Simulation summary

[TASK on r2SCAN geometries] InSb:S (F-43m, N_S = 2.3×10²⁰ cm⁻³, 1.56% of Sb sites), periodic array of neutral dopants, at the undoped r2SCAN+rVV10 lattice, no spin-orbit coupling (remark: not checked against measurements): calculated undoped host band gap = 0.403 eV
[TASK on r2SCAN geometries] AlAs:Be (F-43m, N_Be = 6.8×10²⁰ cm⁻³, 3.12% of Al sites), periodic array of neutral dopants, at the undoped r2SCAN lattice, no spin-orbit coupling (remark: not checked against measurements): calculated undoped host band gap = 2.451 eV
[r2SCAN on r2SCAN+rVV10 geometries] 2H-WS2 (P63/mmc) with Ru on 4.17% of the W sites (7.7×10²⁰ cm⁻³), bulk layered crystal, periodic array of neutral dopants, at the undoped r2SCAN+rVV10 lattice, site symmetry mm2, no spin-orbit coupling (remark: not checked against measurements): calculated undoped host band gap = 1.149 eV
[TASK on r2SCAN geometries] BP:Si (F-43m, N_Si = 6.7×10²⁰ cm⁻³, 1.56% of P sites), periodic array of neutral dopants, at the undoped r2SCAN lattice, no spin-orbit coupling (remark: not checked against measurements): calculated undoped host band gap = 1.479 eV